## additional F atom in a-MoN, in one cell, at the highest saddle of the easiest endless path, with nearby atoms Mo 2.06, Mo 2.07, Mo 2.14, N 2.21, N 2.23, N 2.33, Mo 2.51 Å away, without zero-point energy
PBEsol on rescaled r²SCAN geometries results
remark: not checked against measurements; a most stable site has a host atom moved to another place, and a lower one may have been missed; for H in metallic glasses such barriers are mostly above the measured ones; a learned potential made the glass
energy barrier to diffusion E$_{diff}$: 3.35 eV